Computed values

- BeMg2Zn2Te5 in R3m, +2.4% uniaxial strain along [1-100]: PBEsol softest optical mode frequency at q = 0 (negative if unstable) 24.58 1/cm, direction-averaged optical dielectric constant 7.301, mean long-wavelength refractive index 2.702
- K4Ca4BiAs3 in I4mm: PBEsol E<sub>form</sub> -0.81 eV per atom
- tetragonal SNF in P-42<sub>1</sub>c, at 4 GPa: HSE06+D3(BJ) computed bandgap 4.69 eV
- KRhSe2 in R-3m: LDA softest optical mode frequency at q = 0 (negative if unstable) 114.6 1/cm
- tetragonal LaMo<sub>2</sub>Si<sub>2</sub>C in P4/mmm: PET-OMAD-S (machine-learned potential) bulk modulus B 159 GPa
- monoclinic Zn<sub>2</sub>Si<sub>2</sub>P<sub>3</sub>Sb in C2, using the Cd<sub>2</sub>Si<sub>2</sub>P<sub>3</sub>Sb cell parameters: r2SCAN (remark: without LO-TO splitting) ω<sub>max</sub>(Γ) 414 1/cm
- rhombohedral TiZr<sub>4</sub> in R-3m: HSE06 mean density of states in a window of roughly ±0.2 eV centred on E<sub>F</sub> 1.422 states/eV per atom
- tetragonal WPtAl in P4/nmm: PBEsol volume 15.1 Å^3/atom
- triclinic ScPdF<sub>6</sub> in P-1: r²SCAN+SOC E<sub>form</sub> -2.77 eV per atom
- TiCo2Al3 in P4/mmm: PBEsol volume 12.7 Å^3/atom
- tetragonal In<sub>4</sub>NP<sub>2</sub>As in P-4m2: LAK volume 24.4 Å^3/atom
- monoclinic AgAl<sub>2</sub>Se<sub>3</sub>I in Cm: MACE-MPA-0 (machine-learned potential) volume 28.6 Å^3/atom
- cubic RuCu<sub>7</sub> in Fm-3m: MS2 mean density of states in a window of roughly ±0.2 eV centred on E<sub>F</sub> 0.661 states/eV per atom
- monoclinic SrZnP in C2/m: r²SCAN0 computed E<sub>g</sub>^dir 2.021 eV
- triclinic Au<sub>2</sub>SnGeAs<sub>2</sub> in P1: MACE-MPA-0 (machine-learned potential) (remark: without LO-TO splitting) ω<sub>max</sub>(Γ) 202 1/cm
- Ti3Pt2PdCu2Al in Amm2: PBEsol mean density of states in a window of roughly ±0.2 eV centred on E<sub>F</sub> 0.903 states/eV per atom, G<sub>Hill</sub> 58.02 GPa, Young's modulus (Voigt–Reuss–Hill average) 157.2 GPa, Hill-averaged Poisson ratio 0.355, polycrystalline longitudinal sound velocity 5.026 km/s, transverse sound velocity v<sub>t</sub> of the polycrystalline aggregate 2.384 km/s
- orthorhombic In<sub>4</sub>AlN<sub>4</sub>As in Imm2: r2SCAN softest optical mode frequency at q = 0 (negative if unstable) 59.38 1/cm
- rhombohedral CsClF<sub>6</sub> in R-3m, [11-20] axis strained uniaxially by -2%: HSE06 computed E<sub>g</sub>^dir 4.709 eV
- tetragonal KMgAgTe<sub>2</sub> in I-4m2: HSE06 highest phonon frequency at q = 0 for the cell used in the calculation 253.2 1/cm
- tetragonal InBSb<sub>2</sub> in P-4m2, uniaxial [100] strain of +2%, laterally clamped: r²SCAN+D4 mean density of states in a window of roughly ±0.2 eV centred on E<sub>F</sub> 0.085 states/eV per atom, energy difference ΔE with respect to the unstrained lattice 3.377 meV atom⁻¹, σ<sub>uniaxial</sub> (tensile > 0) 2.019 GPa
- rhombohedral CsNa<sub>2</sub>InCl<sub>6</sub> in R3: HSE06 E<sub>form</sub> -1.68 eV per atom
- rhombohedral CdSiF<sub>6</sub> in R-3: AM05 E<sub>form</sub> -2.89 eV per atom
- rhombohedral InGa<sub>3</sub>As<sub>2</sub>Sb<sub>2</sub> in R3m: r2SCAN (remark: without LO-TO splitting) ω<sub>max</sub>(Γ) 254 1/cm
- hexagonal Ge<sub>3</sub>C in P6<sub>3</sub>mc: GFN1-xTB (tight binding) C<sub>33</sub> 205.6 GPa, C<sub>44</sub> 35.69 GPa, Hill-averaged Poisson ratio 0.352, Vickers hardness predicted by an empirical model 4.719 GPa, polycrystalline longitudinal sound velocity 5.159 km/s, transverse sound velocity v<sub>t</sub> of the polycrystalline aggregate 2.466 km/s